* PbSi$_2$N$_4$ (space group I-42d, tetragonal): r2SCAN Voigt–Reuss–Hill shear modulus 88.44 GPa, E$_{Hill}$ 229.6 GPa, elastic stiffness coefficient c$_{11}$ 314.4 GPa, elastic stiffness coefficient c$_{12}$ 144.7 GPa, elastic stiffness coefficient c$_{13}$ 161.2 GPa
* GaLu3O6 (space group R3), on the lattice of GaSc3O6: PBEsol conduction-band effective mass 0.39 mₑ
* Cr$_2$FeO$_4$ (space group Fd-3m, cubic), +2% [110] uniaxial strain, lateral dimensions fixed: PBEsol average nearest-neighbor distance 1.970 Å, shortest bond length from O to its first coordination sphere 1.960 Å, longest center-to-vertex distance in the O coordination polyhedron 1.998 Å
* Ga2Al2P3As (space group Pm), +3.6% biaxial strain in the (100) plane, other dimensions held: LDA calculated smallest valence-to-conduction band gap at the same k-point 0.785 eV